First-principles data

At the scalar-relativistic r²SCAN level, a single gas-phase pair of neutral Sr and Cs atoms (lowest unrestricted SCF solution located) shows an expectation value of S² (3.75 Å apart) of 0.94, an expectation value of S² (4 Å apart) of 0.80 and an expectation value of S² (4.4 Å apart) of 0.79. At the HSE06 hybrid DFT level, V on Hf's site in monoclinic HfO2 (P21/c) (charge +1) shows an on-site force constant of V (softest direction) of 21.6 eV/Å², an on-site force constant of V (intermediate direction) of 26.0 eV/Å² and an on-site force constant of V (stiffest direction) of 34.8 eV/Å². According to r²SCAN + harmonic transition-state theory, oxygen vacancy near the a-HfO₂/a-InGaZn₄O₇ interface (6.7 Å into the amorphous InGaZn4O7 from interface 1, total charge +1, reaction: H in the O vacancy → the vacancy + H on a nearby anion) (remark: one path at one site in one model; only H's modes are counted; no tunnelling; not checked against measurements) has a kinetic isotope effect on the forward rate, hydrogen over deuterium (at 125 °C) of 2.1 and a kinetic isotope effect on the forward rate, hydrogen over deuterium (at 400 °C) of 1.7. At the PBEsol on r²SCAN geometries level, Si on Hf's site (3.4 Å into the amorphous HfO2 from the electrode's outer plane; nearest its centre are Si at 0.0 Å, O at 1.6 Å and O at 1.7 Å) in a stack of amorphous HfO2 and amorphous SiO2 between TiN(001) electrodes with 1.7 more O per nm² (remark: atoms' shifts narrowly missed their lab check; one small model of the interface; includes a wider rearrangement of the stack) shows an initial-state Hf 4f binding-energy shift caused by the defect (one atom 3.2 Å from the defect's centre) of -0.39 eV, an initial-state O 1s binding-energy shift caused by the defect (one atom 3.3 Å from the defect's centre) of -0.42 eV, an initial-state O 1s binding-energy shift caused by the defect (one atom 3.4 Å from the defect's centre) of 0.02 eV, an initial-state Hf 4f binding-energy shift caused by the defect (one atom 3.5 Å from the defect's centre, the lower in value of 2 sorts there) of -0.13 eV, an initial-state Hf 4f binding-energy shift caused by the defect (one atom 3.5 Å from the defect's centre, the higher in value of 2 sorts there) of -0.03 eV and an initial-state N 1s binding-energy shift caused by the defect (one atom 3.5 Å from the defect's centre) of -0.24 eV. According to rev-vdW-DF2, the C49-TiSi₂(021) slab (bulk axes a < c < b) with a layer of F adatoms on its Si-terminated surface (A = 1.36 nm²) (remark: not checked against measurements; the surface itself rearranges; may be far too high, as forms that rebuild the surface were set aside) has a mean formation energy per adsorbate (13.3 per nm², against F2(g)) of -3.96 eV and a mean formation energy per adsorbate (18.4 per nm², against F2(g)) of -3.91 eV. According to one-shot HSE06 on r²SCAN+rVV10 orbitals and geometries, a free-standing TiO₂(101) thin film (rutile, P42/mnm, 6 cation layers) (2×1 slab, coverage of 1 NH₃ per 50 Å² on each face) (remark: not checked against measurements; these methods wrongly put other TiO2 phases below rutile) has an energy relative to the bulk rutile (P42/mnm) phase and free NH3 at 0 K of 184.9 meV per cation. At the ωB97M-V without VV10//ωB97X-D3(BJ) level, gaseous POBr2 (name: dibromooxophosphorus) (remark: not checked against measurements) shows a mean static electronic polarizability of 11.0 Å³. At the r²SCAN+rVV10 level, NbCl₅ adsorbate on a clean RuAl(110) substrate (molecular adsorption, coverage 1.00 nm⁻²) (remark: at best metastable, as a reacted form is lower in r2SCAN+rVV10) shows a net Bader charge on the adsorbate of -0.86 e and a work function change on adsorption of 0.89 eV. According to ωB97M-V/SMD//B3LYP-D4, the aqueous cleavage of the Si-N bond of SiH2(NH2)-NHSiH3 (a cluster model of hydrogen-rich nitride or polysilazane) by F⁻ (with 3 extra explicit water molecules and 1 M etchant, via an associative route) (remark: this method missed its lab check; ωB97M-V's Si-N barriers are far below those from measured etch rates) has a Gibbs energy barrier at 25 °C (largest rise from the reactants or any minimum reached first) of 68.7 kJ/mol, a log10 of the Eyring rate per bond in s⁻¹ (25 °C, 1 mol/L of etchant) of 0.8 and a log10 of the second-order Eyring rate constant per bond in L mol⁻¹ s⁻¹ (25 °C, dilute limit) of 0.8. According to r²SCAN+rVV10, Pca2₁ ZrO₂ with 3.12% Zn on cation sites, compensated by vacancies on 1.56% of O sites (0 GPa, one Zr₃₁ZnO₆₃ quasirandom supercell, lowest of the unconstrained ferroelectric switching paths found, 32 formula units) has a volume per cation site (at the transition state) of 33.88 Å³ and a calculated band gap (at the transition state) of 4.27 eV. At the r²SCAN+rVV10 level, Si-doped polar orthorhombic HfO₂ (Pca2₁) with Si on 3.12% of cation sites (zero stress, single Hf₃₁SiO₆₄ SQS cell, homogeneous polarization switching with polar and spacer layers interchanged) (remark: this method missed its lab check; another path to the same state is lower; real films switch at far lower fields) shows an intrinsic coercive field from the path's steepest slope (forward) of 13.4 MV/cm and an intrinsic coercive field from the path's steepest slope (backward) of 13.4 MV/cm. At the transition-state theory on rev-vdW-DF2//r²SCAN+rVV10 level, the etch step (*O)3SiF + H2O(g) → (*O)2SiF(OH) + *OH (H2O breaking the Si-O back bond) on OH-covered SiO₂ (101) surface (α-cristobalite model) with 4.9 (Si-O)3Si-OH groups per nm² (cell area 1.63 nm²) (remark: r2SCAN+rVV10 missed its lab check on barriers; a higher saddle may lie on the way) shows a log10 of the rate of crossing the barrier in s⁻¹ (from the gas at 1 Torr, per free site, 25 °C) of -15.2, a log10 of the rate of crossing the barrier in s⁻¹ (from the gas at 1 Torr, per free site, 250 °C) of -7.8, a log10 of the rate of crossing the barrier in s⁻¹ (from the gas at 1 Torr, per free site, 600 °C) of -3.7, a log10 of the rate constant of crossing the barrier in s⁻¹ (from the adsorbed state, 25 °C) of -14.5, a log10 of the rate constant of crossing the barrier in s⁻¹ (from the adsorbed state, 250 °C) of -3.0 and a log10 of the rate constant of crossing the barrier in s⁻¹ (from the adsorbed state, 600 °C) of 3.1.